| crystal | space group | theory | highest Γ-point phonon frequency including LO–TO splitting [cm-1] |
|---|---|---|---|
| GeVO4 | Cmmm | r2SCAN+U, with HSE06's ε∞ | 858 |
| spinel Cr2CoO4 | Fd-3m, cubic | r2SCAN+U, with HSE06's ε∞ | 712 |